First-principles data

Ba$_{5}$Ti$_{4}$Ge(BO$_{3}$)$_{10}$ (space group No. 148) / r2SCAN+rVV10 / mean atomic volume: 12 Å³/atom
In$_{2}$Ta$_{2}$O$_{5}$ (space group No. 12) / DFT (r2SCAN) (remark: the magnetic order is undecided) / largest atom-resolved magnetic moment: 0.11 μ_B / magnetization: 0.04 T / magnitude of the spin polarisation of the Fermi-level density of states: 68 %